Simulation summary

Within GGA-PBEsol, Ti on Zr's site in a stack of monoclinic ZrO2(010) between TiN(001) electrodes with 5.5 more O per nm² (3.1 Å from the electrode's outer plane at interface 1, in the monoclinic ZrO2, at a site bonded to 7 O, 9.2×10¹³ per cm²) (remark: one site in one model) is found to have an electrons donated by the defect to the electrode (Bader) of -0.10 and a qB(Ti), the net Bader charge of 2.21 e.

an O vacancy in an a-HfO2 stack contacted on both sides by TaN(001) electrodes (in a-HfO2, 3.7 Å from the outermost atomic plane of the electrode at interface 2, coordinated by 3 Hf, 8.0×10¹³ cm⁻²) was studied in LAK (remark: one site in one model), where its electrons donated by the defect to the electrode (Bader) equals 0.00.

interstitial H in a stack of amorphous HfO2 between Ti3AlC(001) electrodes (0.9 Å from the electrode's outer plane at interface 1, 7.2×10¹³ per cm²) was studied in r²SCAN (remark: one site in one model), where its electrons donated by the defect to the electrode (Bader) equals -0.70, its nearest-neighbor distance of the H atom, to Al equals 1.79 Å and its qB(H), the net Bader charge equals -0.82 e.

Within LAK, F replacing O in the W(110) / a-HfO2 / W(110) stack with 6.2 O atoms per nm² in excess (1.6 Å from the outermost atomic plane of the electrode at interface 1, coordinated by 1 Hf and 2 W, 8.8×10¹³ cm⁻²) (remark: one site in one model) is found to have an electrons donated by the defect to the electrode (Bader) of 0.50 and a qB(F), the net Bader charge of -0.81 e.